According to DFT-HSE06, a Tc atom occupying a Si lattice site in 4H-silicon carbide (4H polytype, q = +1, S = 1, Si(k) site, ≈C_3v) has a net spin on all the C atoms of 0.17 electrons, a net spin on all the Si atoms of 0.26 electrons and a net spin on all the Tc atoms of 1.57 electrons. According to DFT-r2SCAN, a Zn atom (bonded to 4 O; 2.53 Å from the defect) at interstitial H (charge -1; as a hydroxyl; nearest metals Zn at 2.5 Å, Zn at 2.5 Å, Zn at 3.3 Å, Zn at 3.4 Å and Zn at 3.6 Å) in gallium zinc oxide (amorphous, 1 Ga per 5 Zn) (remark: not checked against measurements; a learned potential made the glass; it may ionize in a larger cell; metals trap two of the electrons, and in HSE06 such forms are almost never as stable as charge +1; without the cell's charged background, about 0.2 eV higher per unit of positive charge; with the core hole its sign may differ) has an initial-state Zn 1s binding-energy shift (relative to its element's mean in the defect-free film) of -0.24 eV and an initial-state Zn 1s binding-energy shift (relative to the same atom without the defect) of 0.21 eV. At the rev-vdW-DF2 level, an ordered monolayer of the sulfonic acid C6H6O3S (R-SO3H → RSO3* + H*, R = phenyl, H* on a surface anion) on clean rutile GeO₂ (110) surface (packing density 2.8 molecules/nm², 1 per supercell) (remark: this kind of calculation missed its lab check; sensitive to the slab's thickness; such tilts were far too large) shows a tilt of the tails from the surface normal of 47 degrees. According to r2SCAN-D4/SMD//B3LYP-D4, OH⁻ attack on cluster-modeled low-k organosilicate (Si(OH)₃-CH₃) in water with Si-C bond rupture (6 added explicit waters, c(etchant) = 1 mol/L, along the associative path) (remark: this method missed its lab check) has a Gibbs energy of the reactant complex relative to the separated reactants (25 °C) of -15.7 kJ/mol, a Gibbs energy of the first transition state relative to the separated reactants (Si-O forms and H transfer, 25 °C) of 52.7 kJ/mol, a Gibbs energy of the intermediate relative to the separated reactants (adduct, 25 °C) of 35.9 kJ/mol, a Gibbs energy of the second transition state relative to the separated reactants (Si-C breaks and H transfer, 25 °C) of 125.2 kJ/mol and a Gibbs energy of the product complex relative to the separated reactants (25 °C) of -107.4 kJ/mol. According to PBEsol on HSE06 geometries, a pair made of a Ga atom occupying an Al lattice site and a Hf atom occupying an Al lattice site in θ-aluminium oxide (C2/m, monoclinic) (charge 0, spin 1/2, on the Al site with 4 O at a mean 1.77 Å and the Al site with 6 O at a mean 1.93 Å, about C1 symmetry, nucleus: Al with 6 O at 1.80 to 2.01 Å, 4.42 Å from the atom with the most spin) (remark: this charge is never the stable one) has a quadrupole coupling eQVzz/h of ²⁷Al of -6.71 MHz and a net spin on the atom (in its Voronoi cell) of 0.009 electrons. At the DFT-HSE06 level, V_As close to the interface of Al₂O₃ and As-terminated GaAs(001) (9.4 Å into the GaAs from interface 1, the upper As-terminated (001) face of GaAs against Al2O3, at a site bonded to 4 Ga) (remark: one site in one model; the defect moves or rebonds away from this site; not converged with the cell's size; this method missed its lab check) shows a transition level above valence band of GaAs (-1/-3) of 0.96 eV, a transition level below conduction band of GaAs (-1/-3) of 0.29 eV, a transition level above valence band of amorphous Al2O3 (-1/-3) of 4.88 eV and a transition level below conduction band of amorphous Al2O3 (-1/-3) of 0.56 eV. According to DFT-HSE06, a N atom occupying a S lattice site in tungstenite (tungsten disulphide) (P6₃/mmc, hexagonal) (μ_tot(q = 0) = 1 μB, μ_tot(q = -1) = 0 μB) has a transition level above valence band (0/-1) of 0.19 eV and a transition level below conduction band (0/-1) of 1.32 eV. According to DFT-HSE06, P21/c monoclinic ZrO₂ in which N occupies 1.56% and H occupies 1.56% of the anion sites (fully relaxed Zr₃₂O₆₂NH supercell) (remark: not checked against measurements) has a shortest edge of the pseudocubic cell of 5.153 Å, a middle edge of the pseudocubic cell of 5.194 Å and a longest edge of the pseudocubic cell of 5.322 Å. According to DD-PBE0 on HSE06 geometries, a Mn atom occupying an In lattice site in ZB indium(III) phosphide (charge -1, spin 5/2, about Td symmetry, nucleus: P with 4 In at 2.55 to 2.57 Å, 6.43 Å from the atom with the most spin, mean of 12 alike) (remark: the isotropic part lacks core polarization) has an isotropic ³¹P hyperfine coupling a of 4.14 MHz and an axial ³¹P hyperfine coupling b (A∥ = a + 2b) of 0.52 MHz. According to r2SCAN with semicore states, a Ga atom (bonded to 5 O at 1.85 to 2.17 Å) in amorphous InGaZnO_x (In/Ga/Zn molar ratio 1/4/1) (melt-quench model no. 6, without defects) (remark: such values missed their lab check; a learned potential made the glass) has a quadrupole coupling C_Q of ⁷¹Ga of -32.7 MHz. At the DFT-HSE06 level, Sb on Y's site in cubic Y2O3 (Ia-3) (on the Y site with 6 O neighbours at a mean 2.28 Å, net spin 1 μB at charge +1 and 0 μB at charge 0) (remark: one charge is never the lowest (negative U); the host also self-traps holes; such values missed their lab check) shows an emission width at 0 K (hole capture at charge 0) of 0.53 eV. According to RPBE on r2SCAN+rVV10 geometries, single Nb atom on unsupported 1H-phase MoTe₂ monolayer with one Mo atom removed (remark: the same calculation in r2SCAN+rVV10 missed its lab check) has a binding energy (at its deepest site, against the free atom, positive if bound) of 10.50 eV, an energy relative to the free atom (at the transition state for passing through) of -3.46 eV, an energy relative to an adatom on the pristine sheet (at its deepest site) of -8.80 eV and an energy relative to an adatom on the pristine sheet (at the transition state for passing through) of -1.76 eV. At the DFT-HSE06 level, a Mn atom occupying a Ti lattice site in rutile titania (P4₂/mnm, tetragonal) (charge +1, spin 2, about C1 symmetry, nucleus: O with 1 Mn at 1.86 Å and 2 Ti at 1.95 to 1.96 Å, 1.86 Å from the atom with the most spin) (remark: a lower, rearranged state exists) shows a net p spin on the atom (in its PAW sphere) of -0.012 electrons. At the HISS level, a pair made of an O atom occupying a N lattice site and an interstitial H atom in beta-silicon nitride (3-coordinate N site, mean N–Si bond length 1.74 Å, spin-only moments 1 μB (charge -1) and 0 μB (charge -2), charge -1 in a higher-lying local minimum) (remark: one charge is never the lowest (negative U); it has rearranged away from the named sites; the pair isn't bound at some charges; such values missed their lab check) shows a vertical photoionization energy (electron release from charge -2) of 4.07 eV and a vertical emission energy if radiative (hole capture at charge -2) of 2.55 eV. According to LAK ΔSCF on r2SCAN geometries, an O atom (bonded to 1 Ti at 1.92 Å and 2 Zr at 2.02 to 2.27 Å; 2.8 Å from the defect's centre; 2.1 Å into the monoclinic ZrO2(010) from the electrode's outer plane) at C on N's site (in the electrode's outer plane) in a stack of monoclinic ZrO2(010) between TiN(001) electrodes with 5.5 more O per nm² (remark: atoms' shifts narrowly missed their lab check; one small model of the interface; the oxide's binding energies are probably too high) has a core-level O 1s binding energy (from the Fermi level, calibrated to one measured line) of 529.90 eV. According to r2SCAN+rVV10, a freestanding (001)-oriented Hf₀.₅Zr₀.₅O₂ thin film 6 cation layers thick, cut from the ferroelectric orthorhombic Pca2_1 phase (polar axis c, Hf and Zr in alternate planes, with 2 × (OH⁻ added on the positive face and H⁺ added on the negative face) per 26 Å² cell, faces named by its polarization as cut) (remark: not checked against measurements; the film left that phase as it relaxed, and what it became depends on the search; rough, as the bare film leaves this phase) has an energy change from the bare film (per pair of charges put on the faces, taking up H2O, negative if favorable) of -2.184 eV. According to DFT-HSE06, interstitial Mn in zinc-blende SiGe (F-43m) (an ordered alloy, charge +1, spin 2, about C3v symmetry, nucleus: Mn with 4 Si at 2.40 to 2.52 Å and 6 Ge at 2.81 to 2.83 Å, part of the defect and with the most spin) has a net spin on the atom (in its Voronoi cell) of 3.808 electrons, a net s spin on the atom (in its PAW sphere) of 0.025 electrons, a net p spin on the atom (in its PAW sphere) of 0.024 electrons and a net d spin on the atom (in its PAW sphere) of 3.644 electrons. According to r2SCAN+rVV10, the tetragonal phase of ZrO₂ (space group P42/nmc) with N and Cl substituted on 3.12% and 3.12% of the anion sites, respectively (fully relaxed Zr₃₂O₆₀N₂Cl₂ supercell) (remark: not checked against measurements; the tetragonal cell is distorted, and is tetragonal only on average) has a mean optical permittivity of 5.18. At the r2SCAN+rVV10 level, polar o-ZrO₂ co-doped on the cation sublattice with La (12.5%) and W (6.25%) (σ = 0, Zr₂₆La₄W₂O₆₄ SQS (one configuration), homogeneous P reversal through Pbcm, O anions traversing the metal planes) shows a volume per cation site (at the transition state) of 34.60 Å³ and a calculated band gap (at the transition state) of 2.5 eV. According to PBE0-D3(BJ)/SMD//B3LYP-D4 with no outer waters, the aqueous conversion of [Ce(CH4N2O)(H2O)7]³⁺ (dodecahedral, doublet, ligand bound by 1 carbonyl O) to [Ce(CH4N2O)(H2O)6]³⁺ (capped trigonal prismatic, doublet, ligand bound by 1 carbonyl O) (balanced by liquid water; ligand, in any protonation state: urea) (remark: not checked against measurements) has a standard Gibbs energy change at 25 °C of 4.6 kJ/mol. At the harmonic transition-state theory on RPBE//rev-vdW-DF2 level, SiH₂Cl₂(ads) → SiHCl₂(ads) + H(ads) on iPr-dad-precovered (0.6 nm⁻²) Ni/Si-terminated NiSi(111) (1.54 nm² cell, iPr-dad: 1,4-diisopropyl-1,4-diazabutadiene) shows a log10 of the backward rate constant in s⁻¹ (300 °C, per site at unit coverages) of -1.7 and a log10 of the reaction probability per collision from the gas (300 °C, if the layer doesn't block it) of -9.6. At the optB86b-vdW on r2SCAN geometries level, vacancy-mediated Bi diffusion in tetragonal molybdenum disilicide (I4/mmm, tetragonal) (on the Si sublattice, in a pair with one Si vacancy) (remark: the same calculation in r2SCAN missed its lab check; may not be converged with the cell's size) shows an activation energy of diffusion at a fixed vacancy concentration of -0.12 eV. At the optB88-vdW//rev-vdW-DF2 level, dissociation of adsorbed CHCHC into adsorbed CHC and CH on the (101) surface of θ-CuAl₂, Al/Cu-terminated (remark: the same calculation in rev-vdW-DF2 missed its lab check) shows an activation barrier from the adsorbed reactant of 1.52 eV. According to RPBE ΔSCF on r2SCAN+rVV10 geometries, a surface Ta atom (bonded to 2 H and 10 Ta; level with the adsorbate-free surface's top heavy atom; one of 3 alike) beside reacted trisilylamine (split into H3NSi3 (on Ta) and 6 × H (on Ta)) on clean (110) surface of tantalum (surface coverage 0.81 nm⁻²) (remark: its lab check passed, but had no case like this; other products may be lower) has a core-level Ta 4f7/2 binding energy (from the Fermi level, calibrated to one measured line) of 21.98 eV and a core-level Ta 4f7/2 binding-energy shift (relative to the substrate's own line) of 0.42 eV. According to DFT-r2SCAN, a pair made of a Li atom occupying a Zn lattice site and an interstitial Li atom in B4 zinc(II) oxide (charge 0, Cs symmetry, atom: the defect's Li with the longer distance to its nearest O, with 4 O, 1 Li and 3 Zn as neighbours) (remark: the structure may be metastable in r2SCAN) has an on-site force constant (stiffest axis, with all other atoms held) of 9.85 eV/Å², an on-site force constant (middle axis, with all other atoms held) of 4.47 eV/Å² and an on-site force constant (softest axis, with all other atoms held) of 4.39 eV/Å². According to RPBE//rev-vdW-DF2, the reaction Rh(Me-amd)(CO)2* + O* → Rh(Me-amd)(CO)* + CO2* on Rh(111) precovered with 10.2 O per nm² (1.57 nm² cell, Me-amd: N,N'-dimethylacetamidinate) (remark: the barrier may be too high, as the path starts above the reactants' lowest state; the barrier may be too low, as DFT didn't follow the whole path; a lower path may have been missed; DFT didn't follow the whole path) has an activation barrier from the separately adsorbed reactants of 1.12 eV. At the PBEsol on HSE06 geometries level, a pair made of B at a substitutional site and S at a substitutional site in diamond (carbon) (charge 0, spin 1/2, about Cs symmetry, nucleus: C with 3 C at 1.52 to 1.54 Å and 1 B at 1.55 Å, 2.53 Å from the atom with the most spin) shows an isotropic ¹³C hyperfine coupling a of 18.3 MHz, an axial ¹³C hyperfine coupling b (A∥ = a + 2b) of 1.29 MHz and a net spin on the atom (in its Voronoi cell) of 0.023 electrons. At the r2SCAN with half a core hole level, an O atom (of a hydroxyl; neighbours Zn at 2.03 Å (which has 5 O), Zn at 2.05 Å (4 O), In at 2.26 Å (6 O); H at 0.969 Å; 0.97 Å from the defect) at interstitial H (charge +1; as a hydroxyl; nearest metals Zn at 2.4 Å, Zn at 2.4 Å, Zn at 2.5 Å, Zn at 2.6 Å and In at 2.8 Å) in indium zinc oxide (amorphous, 1 In per 2 Zn) (remark: such values missed their lab check; a learned potential made the glass) shows a shift of the onset of the O K-edge absorption (relative to the same atom without the defect) of 1.86 eV and a shift of the centroid of the O K-edge absorption (relative to the same atom without the defect) of 1.24 eV. According to RPBE, an unsaturated bond on a Si atom bonded to three O atoms, close to the interface of SiO₂ on Si₀.₇₅Ge₀.₂₅(001) strained to match Si (3.6 Å into the amorphous SiO2 from interface 2, total charge 0, reaction: Si• + H2S → Si-SH + H) (remark: one path at one site in one model; not checked against measurements) has a reaction energy (final less initial state) of 0.27 eV. At the binary-encounter-Bethe (BEB) theory on G0W0 levels//ωB97X-D3(BJ) level, gaseous ZnCl(OEt) (name: chloro(ethoxo)zinc) (remark: not checked against measurements) shows an electron energy at the peak of the ionization cross section of 82 eV. According to DFT-PBEsol, the band of the rock of CH3 bonded to C (mixed with the Si-O stretch of O bonded to Al and Si; the 2nd highest in wavenumber of 5 such; 3 modes per cell) at the reacting site after the step O-SiMe3* + [AlMe2(OiPr)]2 → O-Al2Me3(OiPr)2* + SiMe4 (earlier: SiMe3(NMe2) binds at O-H and loses NMe2 as HNMe2) on Q³ α-cristobalite SiO₂(101) surface (4.9 SiOH nm⁻²) (1.6 nm² per periodic cell) (remark: such values missed their lab check in r2SCAN+rVV10; the product may have lower forms) has a harmonic wavenumber (intensity-weighted mean) of 1097 cm-1. At the r2SCAN with a full core hole level, an O atom (neighbours Ga at 1.93 Å (which has 4 O), In at 2.23 Å (5 O), In at 2.24 Å (6 O), In at 2.31 Å (5 O)) in amorphous InGaZnO_x (In/Ga/Zn molar ratio 3/1/2) (undefected host, quenched structure no. 5, broadening width 1 eV, energies corrected to reproduce the experimental peak in ZnO) (remark: not checked against measurements; a learned potential made the glass) shows a peak cross-section of the O K-edge absorption (1st of 2 peaks) of 1.14 Mb and a peak cross-section of the O K-edge absorption (2nd of 2 peaks) of 0.78 Mb.